Computed values

When WSb2O6 [P21] (at 600 K) is calculated with r2SCAN, the lattice thermal conductivity (a) is 1.8 W/(m K), the lattice thermal conductivity (b) is 1.3 W/(m K) and the lattice thermal conductivity (c) is 1.5 W/(m K).